Simulation summary

At the PBEsol level, the band of the bend of OH bonded to Si (the lower in wavenumber of 2 such; one mode per cell) at the reacting site after the step Hf-O-H* + InMe3 → Hf-O-InMe2* + CH4 (earlier: HfCl4 binds at O-H and loses Cl as HCl, then H2O replaces the grafted group's Cl with OH, releasing HCl (three times)) on alpha-cristobalite SiO2 (101) surface carrying 4.9 × 10¹⁴ single silanols/cm² (in-plane cell area of 1.6 nm²) (remark: such values missed their lab check in r2SCAN+rVV10; noisy force constants; the product may have lower forms) shows a harmonic wavenumber of 1067 cm-1.